Computed values

dissociative electron attachment to gas-phase TeOCl yielding TeCl⁻ + O by PBE0-D3(BJ)//ωB97X-D3(BJ) (remark: not checked against measurements) -> thermochemical threshold E$_{th}$(0 K) 1.30 eV
gas-phase ion-pair formation e⁻ + HfMeF → HfMe⁺ + F⁻ + e⁻ by B2GP-PLYP-D3(BJ)//ωB97X-D3(BJ) (remark: not checked against measurements; the spin-orbit correction may lower a closed shell slightly too much) -> thermochemical threshold E$_{th}$(0 K) 9.86 eV
gas-phase ion-pair formation e⁻ + FeCp(SiH3)(CO) → FeCp(CO)⁺ + SiH3⁻ + e⁻ by ωB97M-V//ωB97X-D3(BJ) (remark: not checked against measurements; a ground state's spin is unsure) -> thermochemical threshold E$_{th}$(0 K) 7.52 eV
gas-phase dissociative electron attachment e⁻ + SiI(NMe2) → SiI + NMe2⁻ by CCSD(T)//ωB97X-D3(BJ) (remark: not checked against measurements) -> thermochemical threshold E$_{th}$(0 K) 3.43 eV
CHF + I⁺ + 2e⁻ channel in the electron ionization of gas-phase CHFI by CCSD(T)//ωB97X-D3(BJ) (remark: not checked against measurements) -> thermochemical threshold E$_{th}$(0 K) 12.27 eV
MoO(NH$_2$)⁺ formation from gas-phase MoOCl(NH$_2$) (e⁻ + MoOCl(NH$_2$) → MoO(NH$_2$)⁺ + Cl + 2e⁻) by ωB97M-V//ωB97X-D3(BJ) (remark: not checked against measurements; a ground state's spin is unsure) -> thermochemical threshold E$_{th}$(0 K) 11.99 eV
gas-phase ion-pair formation e⁻ + Al(CH2SiMe3)Cl2 → Al(CH2SiMe3)Cl⁺ (rearranged) + Cl⁻ + e⁻ by B2GP-PLYP-D3(BJ)//ωB97X-D3(BJ) (remark: not checked against measurements) -> thermochemical threshold E$_{th}$(0 K) 7.82 eV
gas-phase ion-pair formation e⁻ + iPrCpH → C8H11⁺ (SMILES C[C](C)C1=CC=CC1) + H⁻ + e⁻, parent molecule: 1-isopropylcyclopentadiene by B2GP-PLYP-D3(BJ)//ωB97X-D3(BJ) (remark: not checked against measurements) -> thermochemical threshold E$_{th}$(0 K) 8.91 eV
the gas-phase dissociative electron attachment e⁻ + GaH2(NHtBu) → GaH(NHtBu) + H⁻ by r2SCAN-D4//ωB97X-D3(BJ) (remark: not checked against measurements) -> thermochemical threshold E$_{th}$(0 K) 2.66 eV
the gas-phase dissociative ionization e⁻ + BMe(OH2) → BMe⁺ + H2O + 2 e⁻ by CCSD(T)//ωB97X-D3(BJ) (remark: not checked against measurements) -> thermochemical threshold E$_{th}$(0 K) 9.02 eV
dissociative electron ionisation of an isolated Nb(SH)$_2$ molecule into Nb(SH)⁺, neutral SH and 2 outgoing electrons by B2GP-PLYP-D3(BJ)//ωB97X-D3(BJ) (remark: not checked against measurements) -> thermochemical threshold E$_{th}$(0 K) 10.72 eV
gas-phase ion-pair dissociation e⁻ + CS$_2$ → CS⁺ + S⁻ + e⁻ by ωB97M-V//ωB97X-D3(BJ) (remark: not checked against measurements) -> thermochemical threshold E$_{th}$(0 K) 13.92 eV
gas-phase ion-pair formation e⁻ + Nb(NtBu)F3 → NbF3⁻ + NtBu⁺ (rearranged) + e⁻ by B2GP-PLYP-D3(BJ)//ωB97X-D3(BJ) (remark: not checked against measurements; a ground state's spin is unsure) -> thermochemical threshold E$_{th}$(0 K) 10.96 eV
gas-phase ion-pair formation e⁻ + Hf(SiMe3)Cl3 → Hf(SiMe3)Cl2⁺ (rearranged) + Cl⁻ + e⁻ by PBE0-D3(BJ)//ωB97X-D3(BJ) (remark: not checked against measurements) -> thermochemical threshold E$_{th}$(0 K) 8.03 eV
gas-phase dissociative electron attachment e⁻ + AsMe2(NHMe) → AsMe(NHMe)⁻ + CH3 by B2GP-PLYP-D3(BJ)//ωB97X-D3(BJ) (remark: not checked against measurements) -> thermochemical threshold E$_{th}$(0 K) 1.97 eV
gas-phase dissociative ionization e⁻ + PCl2(OiPr) → PCl2 + OiPr⁺ (rearranged) + 2 e⁻ by CCSD(T)//ωB97X-D3(BJ) (remark: not checked against measurements) -> thermochemical threshold E$_{th}$(0 K) 9.57 eV
the gas-phase ion-pair formation e⁻ + PO2F → PO2⁺ + F⁻ + e⁻ by B2GP-PLYP-D3(BJ)//ωB97X-D3(BJ) (remark: not checked against measurements) -> thermochemical threshold E$_{th}$(0 K) 12.42 eV
the gas-phase dissociative electron attachment e⁻ + CF2ClI → CF2I + Cl⁻ by CCSD(T)//ωB97X-D3(BJ) (remark: not checked against measurements) -> thermochemical threshold E$_{th}$(0 K) -0.17 eV
gas-phase dissociative ionization e⁻ + 1,3,5-C6H3F3 → C6H3F2 (SMILES Fc1c[c]cc(F)c1) + F⁺ + 2 e⁻, parent molecule: 1,3,5-trifluorobenzene by B2GP-PLYP-D3(BJ)//ωB97X-D3(BJ) (remark: this method's mean absolute error is over its lab check's limit) -> thermochemical threshold E$_{th}$(0 K) 22.74 eV
gas-phase ion-pair dissociation e⁻ + Si(SiH$_3$)F → Si(SiH$_3$)⁺ + F⁻ + e⁻ by CCSD(T)//ωB97X-D3(BJ) (remark: not checked against measurements) -> thermochemical threshold E$_{th}$(0 K) 10.27 eV
the gas-phase ion-pair formation e⁻ + SnO(OH)2 → Sn(OH)2⁺ + O⁻ + e⁻ by PBE0-D3(BJ)//ωB97X-D3(BJ) (remark: not checked against measurements) -> thermochemical threshold E$_{th}$(0 K) 10.27 eV
gas-phase reaction e + Au(OH) → OH⁺ + Au + 2e by ωB97M-V//ωB97X-D3(BJ) (remark: not checked against measurements) -> thermochemical threshold E$_{th}$(0 K) 15.29 eV
the gas-phase dissociative ionization e⁻ + MoCl2(NMe2) → MoCl(NMe2)⁺ + Cl + 2 e⁻ by r2SCAN-D4//ωB97X-D3(BJ) (remark: not checked against measurements) -> thermochemical threshold E$_{th}$(0 K) 11.14 eV
gas-phase dissociative ionization e⁻ + BH(OEt) → BH + OEt⁺ (rearranged) + 2 e⁻ by B2GP-PLYP-D3(BJ)//ωB97X-D3(BJ) (remark: not checked against measurements) -> thermochemical threshold E$_{th}$(0 K) 11.49 eV